Relaxed structures from a DFT study of Pb on Ga's site in GaAlSb2 (P-4m2)

They can include metastable forms and reference structures, such as a clean host or a free molecule. Learned potentials proposed many of the starting structures, and made any amorphous part.

A periodic cell (Al12Ga11PbSb24, charge -1), relaxed in DD-RSH-CAM:
48
Lattice="-4.3383 -8.6766 -6.1288 4.3383 -8.6766 6.1288 -8.6766 4.3383 6.1288" pbc="T T T"
Al -2.234 -10.892 -3.02
Al -6.597 -6.455 -3.022
Al -2.22 -6.429 -3.05
Sb -2.152 -8.647 -1.608
Sb -2.206 -13.045 -1.494
Sb -6.52 -8.643 -1.529
Sb -6.456 -4.321 -1.46
Sb -2.139 -4.308 -1.484
Ga -4.293 -8.638 -0.061
Ga -0.027 -8.684 -0.003
Ga -4.293 -4.33 0.044
Ga -0.063 -13.018 0.062
Ga -0.019 -4.355 0.082
Ga -8.624 -4.321 0.062
Sb -4.357 -10.772 1.481
Sb -0.049 -10.838 1.537
Sb -4.37 -6.513 1.534
Sb -0.036 -6.541 1.549
Sb -4.364 -2.159 1.545
Sb -0.081 -15.109 1.631
Sb -8.744 -6.516 1.562
Sb -8.73 -2.131 1.552
Sb -0.092 -2.274 1.663
Al -6.545 -10.747 3.002
Al -2.226 -10.868 3.074
Al 2.128 -10.854 3.062
Al -6.552 -6.504 3.073
Al -2.212 -6.516 3.082
Al 2.126 -6.532 3.089
Al -6.546 -2.152 3.074
Al -2.249 -2.178 3.142
Sb -5.676 -13.002 3.948
Sb -6.58 -8.663 4.622
Sb -2.173 -8.698 4.582
Sb 2.227 -8.709 4.57
Sb -2.225 -4.359 4.634
Sb -6.527 -4.33 4.595
Sb -6.556 -0.001 4.63
Pb -8.143 -13.044 5.952
Ga -4.356 -8.692 6.086
Ga 0.059 -8.715 6.068
Ga -4.356 0.016 6.124
Ga -4.377 -4.36 6.168
Ga -0.049 -4.34 6.176
Sb -0.024 -6.582 7.609
Sb -4.393 -6.558 7.652
Sb -4.402 -2.155 7.652
Al -2.201 -6.592 9.132
